Calculated properties

crystal & case & functional & remark & result \\
\hline
SiH2Cl adsorbed on Si-terminated CoSi2(111) precovered with 2.7 Me-amd per nm² & 1.49 nm² cell, Me-amd: N,N'-dimethylacetamidinate & rev-vdW-DF2 & this method missed its lab check on clean surfaces; the layer has a lower arrangement that the search missed & formation energy w.r.t. SiH4(g) + HCl(g) + H2(g) -2.19 eV \\
SiH3 adsorbed on Si-terminated PtSi(011) (axes b < a < c) precovered with 3.8 CH3 per nm² & lateral cell area: 1.58 nm² & r2SCAN+rVV10//rev-vdW-DF2 & the same calculation in rev-vdW-DF2 missed its lab check on clean surfaces & E_form using SiH4 gas and H2 gas as references -0.99 eV; adsorption energy penalty vs. the clean surface (positive = weaker binding) 0.05 eV \\
an O vacancy near the interface of Al2O3 on Si(001) & 2.3 Å into the amorphous Al2O3 from interface 2, the lower (001) face of Si against Al2O3, at a site bonded to 3 Al, Fermi level at the VBM of Si, against O2 molecules & DFT-HSE06 & one site in one model; not checked against measurements & formation energy of the 0 charge state 6.28 eV \\
adsorbed SiH2N(C(CH3)(NCH3))(CH3) on Ni/Si-terminated (010) NiSi (b < a < c) & - & r2SCAN+rVV10//rev-vdW-DF2 & the same calculation in rev-vdW-DF2 missed its lab check & reaction energy of formation from gaseous CH4, NH3, SiH4 and H2 1.89 eV \\
interstitial Cu near the a-Al2O3/a-InGa3Zn2O8 interface & 1.0 Å into the amorphous InGa3Zn2O8 from interface 2, bonded to 4 O at charge +3, bonded to 2 O at charge +1, Fermi level at the VBM of amorphous InGa3Zn2O8, against fcc Cu & DFT-HSE06 & one site in one model; includes a wider rearrangement of the stack; a hybrid's energy for a metal is a doubtful reference; not checked against measurements & formation energy of the +1 charge state -1.71 eV \\
Al(N(CH3)2)2Cp adsorbed on Al/Cu-terminated θ-CuAl2(101) & - & rev-vdW-DF2 & this method missed its lab check; the surface itself rearranges & ΔE_f (reference: Al(N(CH3)2)2Cp gas) -2.35 eV; reaction energy to form it from solid aluminum and gaseous CH4, NH3 and H2 6.88 eV \\
Ga on Si's site near the interface of amorphous SiO2 on amorphous InGaZnO4 (model 2) & 1.6 Å into the amorphous SiO2 from interface 1, at a site bonded to 4 O, Fermi level at the VBM of amorphous InGaZnO4, against α-Ga and Si & DFT-HSE06 & one site in one model; a hybrid's energy for a metal is a doubtful reference; not checked against measurements & formation energy of the -1 charge state 6.14 eV \\
OH adsorbate on Rh(100) & - & r2SCAN+rVV10//rev-vdW-DF2 & the same calculation in rev-vdW-DF2 missed its lab check & E_form using H2O gas and H2 gas as references -0.45 eV \\
C on Si's site near the interface of SiO2 on Si3N4 & 1.8 Å into the amorphous SiO2 from interface 2, at a site bonded to 1 N + 3 O, Fermi level at the VBM of amorphous Si3N4, against graphite and Si & DFT-HSE06 & one site in one model; includes a wider rearrangement of the stack; not checked against measurements & formation energy of the 0 charge state 3.89 eV \\
Zn-on-Hf substitutional defect near the amorphous HfO2/amorphous InGa3Zn2O8 heterointerface & a-HfO2 side of interface 1, 1.0 Å in, bonded to 5 O, E_F = E_VBM of amorphous InGa3Zn2O8, against elemental hcp Zn and hcp Hf & HISS & one site in one model; a hybrid's energy for a metal is a doubtful reference; not checked against measurements & formation energy of the +1 charge state 6.80 eV; formation energy of the 0 charge state 8.86 eV; formation energy of the -1 charge state 12.08 eV \\
Ge at an interstitial site near the interface between HfO2/SiO2 and strained Si0.75Ge0.25(001) (in-plane lattice parameter of Si) & 0.9 Å into the Si0.75Ge0.25 from interface 4, the lower (001) face of Si0.75Ge0.25 against SiO2, bonded to 3 O at charge +2, bonded to 2 Si at charge -1, Fermi level at the VBM of Si0.75Ge0.25, against Ge & HISS & one site in one model; not checked against measurements & formation energy of the +1 charge state 2.22 eV; formation energy of the 0 charge state 2.25 eV; formation energy of the -1 charge state 4.19 eV \\
MoHCp2Cl adsorbed on Mo(110) & - & r2SCAN+rVV10//rev-vdW-DF2 & the same calculation in rev-vdW-DF2 missed its lab check; an adsorbate's ring lies on the surface, and has nearly left its metal; some starts fell apart, so it may be short-lived & reaction energy to form it from solid molybdenum and gaseous CH4, HCl and H2 6.63 eV \\
substitutional Ga on the Al site near the interface of Al2O3 on GaN(0001) & 4.9 Å into the amorphous Al2O3 from interface 2, the N face, (000-1), of GaN against Al2O3, at a site bonded to 5 O, Fermi level at the VBM of GaN, against α-Ga and fcc Al & DFT-r2SCAN & one site in one model; includes a wider rearrangement of the stack; not checked against measurements & formation energy of the -1 charge state 7.60 eV \\
SiH3SiH2 adsorbate on tetragonal WSi2(112) (Si termination) precovered with N(CH3)2 at 4.0 nm⁻² & lateral cell area: 1.24 nm² & rev-vdW-DF2 & this method missed its lab check on clean surfaces & E_form using SiH4 gas and H2 gas as references -0.45 eV; adsorption energy penalty vs. the clean surface (positive = weaker binding) 0.51 eV \\
interstitial O near the a-HfO2/a-In3GaZn2O8 interface & 4.3 Å into the amorphous In3GaZn2O8 from interface 2, bonded to 1 In + 2 O at charge +2, bonded to 3 In + 1 Zn at charge -2, Fermi level at the VBM of amorphous In3GaZn2O8, against O2 molecules & HISS & one site in one model; not checked against measurements & formation energy of the 0 charge state 1.07 eV \\
Zn on Al's site near the interface of amorphous Al2O3 on amorphous InGaZn4O7 & 0.9 Å into the amorphous Al2O3 from interface 2, at a site bonded to 5 O, Fermi level at the VBM of amorphous InGaZn4O7, against hcp Zn and fcc Al & HISS & one site in one model; not converged with the cell's size; a hybrid's energy for a metal is a doubtful reference; not checked against measurements & formation energy of the +1 charge state 4.60 eV; formation energy of the -1 charge state 7.21 eV \\
Ir(CO) adsorbate on Ir(100) & - & rev-vdW-DF2 & this method missed its lab check & reaction energy to form it from solid iridium and gaseous CH4, H2O and H2 1.41 eV \\
NH adsorbed on (110)-oriented, Al/Ni-terminated NiAl after prior adsorption of 5.3 Al(CH3) per nm² & lateral cell area: 0.94 nm² & RPBE//rev-vdW-DF2 & the same calculation in rev-vdW-DF2 missed its lab check on clean surfaces; an adsorbed state may be short-lived & E_form using NH3 gas and H2 gas as references 0.57 eV; adsorption energy penalty vs. the clean surface (positive = weaker binding) 0.39 eV \\
SiN(CH3)2 adsorbed on Ru/Si-terminated CsCl-type RuSi(110) precovered with 6.2 C per nm² & lateral cell area: 0.97 nm² & r2SCAN+rVV10//rev-vdW-DF2 & the same calculation in rev-vdW-DF2 missed its lab check on clean surfaces; the surface itself rearranges; the layer rearranges into a higher form than its reference, and a lower one may exist; an adsorbed state may be short-lived; may include a further rebuilding of the surface & reaction energy of formation from gaseous CH4, NH3, SiH4 and H2 1.41 eV; adsorption energy penalty vs. the clean surface (positive = weaker binding) 0.87 eV \\
interstitial H near the interface of SiO2 on relaxed Si0.25Ge0.75(001) & 2.8 Å into the amorphous SiO2 from interface 2, bonded to 1 Ge at charge +1, bonded to 1 H at charge -1, Fermi level at the VBM of Si0.25Ge0.75, against H2 molecules & HISS & one site in one model; the defect moves or rebonds away from this site; not checked against measurements & formation energy of the 0 charge state 0.99 eV; formation energy of the -1 charge state 1.54 eV \\
CH3CH(CH3)NCHCNCH(CH3)CH3/CoSi(100) adsorption system (Co/Si-terminated, precovered with 12.8 Si atoms nm⁻²) & lateral cell area: 1.56 nm² & r2SCAN+rVV10//rev-vdW-DF2 & the same calculation in rev-vdW-DF2 missed its lab check on clean surfaces; the slab's lower magnetic state isn't used & formation energy w.r.t. CH4(g) + NH3(g) + H2(g) 6.91 eV; adsorption energy penalty vs. the clean surface (positive = weaker binding) 0.68 eV \\
interstitially incorporated O close to where an amorphous SiO2 film meets a single layer of MoS2 & 0.2 Å into the monolayer MoS2 from interface 1, bonded to 1 S at charge 0, bonded to 1 S at charge -2, Fermi level at the VBM of monolayer MoS2, against O2 molecules & r2SCAN+rVV10 & one site in one model; not checked against measurements & formation energy of the 0 charge state -0.78 eV \\
interstitial O near the a-HfO2/a-InGaZn4O7 interface & 0.1 Å into the amorphous InGaZn4O7 from interface 2, bonded to 2 O at charge +2, bonded to 1 Ga + 1 Hf + 1 Zn at charge -2, Fermi level at the VBM of amorphous InGaZn4O7, against O2 molecules & DFT-HSE06 & one site in one model; not converged with the cell's size; not checked against measurements & formation energy of the -2 charge state 4.26 eV \\
interstitial O near the interface of Al2O3 on cation-terminated In0.5Ga0.5As(001) & 0.7 Å into the In0.5Ga0.5As from interface 2, the lower cation-terminated (001) face of In0.5Ga0.5As against Al2O3, bonded to 1 As + 1 In at charge +2, bonded to 1 Al + 1 Ga + 1 In at charge -2, Fermi level at the VBM of In0.5Ga0.5As, against O2 molecules & DFT-HSE06 & one site in one model; includes a wider rearrangement of the stack; the defect moves or rebonds away from this site; not converged with the cell's size; its depth differs with its charge; not checked against measurements & formation energy of the -1 charge state -0.26 eV \\